DFT results

O vacancy decorated with 2 H atoms near the (001) interface of monoclinic HfO2 on amorphous SiO2, 2.5 Å from interface 1 in m-HfO2 by HISS (remark: one site in one model; a metastable level in HSE06; the passivant doesn't stay bonded at the defect; its depth differs with its charge; the same calculation in HSE06 missed its lab check) -> ε(+4/+3) − E_VBM (monoclinic HfO2) 3.17 eV, ε(+3/+2) − E_VBM (monoclinic HfO2) 1.93 eV